Simulation summary

Compound	Case	Method	Remark	EB(Al 2p3/2) − EB(substrate Al 2p3/2) [eV]	Al 2p3/2 XPS shift due to initial-state effects, measured from the substrate's own peak [eV]	Final-state (screening) contribution to the Al 2p3/2 binding energy shift from the substrate line [eV]
hydroxylated α-Al2O3(0001) (15.3 bridging OH/nm²)	Al atom (in C2H6Al; bonded to 2 C, and to 2 O of the surface) of the adsorbed product of the step O-SiMe3* + AlMe3 → O-AlMe2* + SiMe4 (earlier: SiMe3(NMe2) binds at O-H and loses NMe2 as HNMe2), coverage 0.73 per nm²	r2SCAN ΔSCF on r2SCAN+rVV10 geometries	its lab check passed, but had no case like this; the product may have lower forms	-0.28	-0.48	0.20
pristine NiAl (110) facet	surface Al atom (bonded to 6 Ni and 2 Al, and to 2 F of the adsorbate; 0.5 Å above the adsorbate-free surface's top heavy atom) beside reacted WF6 (split into F5W (on Al and Ni) and F (on Al)), coverage 1.08 per nm²	r2SCAN ΔSCF on r2SCAN+rVV10 geometries	its lab check passed, but had no case like this; other products may be lower	1.24	1.12	0.12